Calculated properties

MgZnO2 [P4/nmm], (100) surface, 9.0 Å film by HSE06 hybrid DFT → average nearest-neighbor distance ⟨dNN⟩ 2.034 angstrom, distance between the top and bottom atomic planes of the slab 7.478 angstrom, shortest interatomic contact 1.975 angstrom
hexagonal Hf₃Rh₂PdAl₃ (101̄0) [P6̄2m, no. 189], 12.3 Å thick by r2SCAN meta-GGA → average nearest-neighbor distance ⟨dNN⟩ 2.621 angstrom, distance between the top and bottom atomic planes of the slab 10.73 angstrom, shortest interatomic contact 2.530 angstrom
In2Ga3P4As [Imm2], (100) surface, 8.0 Å film by DFT (PBEsol) → average nearest-neighbor distance ⟨dNN⟩ 2.407 angstrom, distance between the top and bottom atomic planes of the slab 6.816 angstrom, shortest interatomic contact 2.324 angstrom
orthorhombic W₂SeTe₃ [Pmc2₁, no. 26], 2D sheet, 3L by r²SCAN+rVV10 → average nearest-neighbor distance ⟨dNN⟩ 2.628 angstrom, separation of the outermost nuclei along the surface normal 17.78 angstrom, average layer-to-layer distance 7.049 angstrom
orthorhombic Ti₄Ni₂P₃ (010) [Amm2, no. 38], 21.4 Å thick by r2SCAN meta-GGA → average nearest-neighbor distance ⟨dNN⟩ 2.377 angstrom, distance between the top and bottom atomic planes of the slab 20.29 angstrom, shortest interatomic contact 2.211 angstrom
orthorhombic Fe₄PdNi₅ (110) [Pmmm, no. 47], 8.2 Å thick by DFT (PBEsol) → average nearest-neighbor distance ⟨dNN⟩ 2.432 angstrom, distance between the top and bottom atomic planes of the slab 6.404 angstrom, shortest interatomic contact 2.398 angstrom
orthorhombic YNiGa (010) [Pnma, no. 62], 6.4 Å thick by r2SCAN meta-GGA → average nearest-neighbor distance ⟨dNN⟩ 2.560 angstrom, distance between the top and bottom atomic planes of the slab 4.336 angstrom, shortest interatomic contact 2.417 angstrom
Sc2MoGa5 [I4mm], (100) surface, 15.3 Å film by r2SCAN meta-GGA → average nearest-neighbor distance ⟨dNN⟩ 2.629 angstrom, distance between the top and bottom atomic planes of the slab 14.79 angstrom, shortest interatomic contact 2.495 angstrom